Computed values

Compound  Space group  Functional  Remark  Result
Cs2PbO3  Cmcm  r2SCAN  -  theoretical least direct gap 2.05 eV
Ge2H6BrCl  Cm  r2SCAN+D4  -  net magnetic moment 0.00 μB/atom
Pm4Lu2O9  Cm  r2SCAN  -  volume 14.5 Å³/atom
La2CdO4  C2/m  derived from the RPA on the volume (on PBEsol's orbitals)  -  density by the RPA 6.13 g/cm³
CsCl-type YSb  Pm-3m  r2SCAN+rVV10  -  net magnetic moment 0.00 μB/atom
layered perovskite K2La2Ti3O10  -  r2SCAN  -  density 4.89 g/cm³; energy above competing phases -5 meV/atom; cohesive energy 6.38 eV/atom
HfTiO4  P2/c  r2SCAN  -  shear modulus 67 GPa; Young's modulus 178 GPa
TiV2S4  C2/m  PBEsol  the magnetic order is undecided  net magnetic moment 0.12 μB/atom
MnAlF5  Cmcm  PBE0  -  band gap by PBE0 6.85 eV
Cs3NiO2(O2)  P-1  r2SCAN+U  -  density 4.81 g/cm³; energy above competing phases 34 meV/atom
BaSr3FeO5  Pmmm  r2SCAN+rVV10  -  net magnetic moment 0.00 μB/atom
Ti2NbSi6  Fddd  r2SCAN  -  net magnetic moment 0.00 μB/atom
CsNiF6  P-1  r2SCAN+U  -  volume 16.1 Å³/atom
Li2Mn3F12  Cmm2  r2SCAN+U  -  volume 11.5 Å³/atom
Ta11Re2Os3Se2  P4mm  r2SCAN+rVV10  -  formation energy -0.40 eV/atom
Rb3NiO2(O2)2  C2/c  r2SCAN+U  -  density 3.35 g/cm³; energy above competing phases 39 meV/atom